DFT results

HSE06 predicts that an Ge-for-Ga substitution at a Ga dangling bond with three N back-bonds near the interface of Si3N4 on polar GaN surfaces (0.6 Å from the Si3N4/Ga-face GaN(0001) interface (interface 1), on the GaN side) (remark: one site in one model) has a net spin magnetic moment in charge state +2 of 0.00 Bohr magnetons, a shortest bond length of the Ge atom, to N, charge state +2 of 1.797 Å and a q_IAO(Ge), charge state +2 of 1.31 e. HSE06 predicts that In-on-Al substitutional defect near the amorphous Al2O3/amorphous InGa3Zn2O8 heterointerface (within a-InGa3Zn2O8, 0.0 Å beyond interface 2, first shell of 4 O) (remark: one site in one model) has a net spin magnetic moment in charge state +2 of 0.00 Bohr magnetons, a shortest bond length of the In atom, to O, charge state +2 of 2.000 Å and a q_IAO(In), charge state +2 of 1.30 e. HSE06 gives interstitial O atom in the vicinity of the a-SiO2/a-InGaZnO4 interface (1.8 Å into the amorphous InGaZnO4 from interface 1, bonded to 1 In + 1 Si + 1 Zn at charge +2, bonded to 1 In + 1 Si + 1 Zn at charge -2) (remark: one site in one model; the defect moves or rebonds away from this site; its depth differs with its charge) a net spin magnetic moment in charge state +2 of 2 Bohr magnetons, a shortest bond length of the O atom, to Si, charge state +2 of 1.653 Å, a q_IAO(O), charge state +2 of -0.99 e and a largest Hirshfeld-projected spin on any one atom, an O atom, charge state +2 of 0.93 Bohr magnetons. HSE06 predicts that Ge on Si's site near the interface of SiO2 on Si0.75Ge0.25(001) strained to Si (within a-SiO2, 2.2 Å beyond interface 1, first shell of 4 O) (remark: one site in one model) has a net spin magnetic moment in charge state 0 of 0.00 Bohr magnetons, a shortest bond length of the Ge atom, to O, charge state 0 of 1.742 Å and a q_IAO(Ge), charge state 0 of 1.24 e. HSE06 gives a C vacancy near the interface of nitridated SiO2 with the polar faces of 4H-SiC (3.2 Å into the 4H-SiC from interface 2, the C face, (000-1), of 4H-SiC against nitrided SiO2, at a site bonded to 4 Si) (remark: one site in one model; involves a charge that breaks a bond of the interface's own) a net spin magnetic moment in charge state -2 of 0.00 Bohr magnetons and a closest Si–Si distance across the vacancy at charge -2 of 2.53 Å. HSE06 predicts that an As vacancy near the interface of Al2O3 on cation-terminated In0.5Ga0.5As(001) (site 4.9 Å inside In0.5Ga0.5As from interface 1, where the upper (001) face of In0.5Ga0.5As, terminated by cations, meets Al2O3, with 2 Ga and 2 In nearest neighbours) (remark: one site in one model) has a net spin magnetic moment in charge state 0 of 1 Bohr magnetons, a closest In–In distance across the vacancy at charge 0 of 3.06 Å and a largest Hirshfeld-projected spin on any one atom, an Ga atom, charge state 0 of 0.33 Bohr magnetons.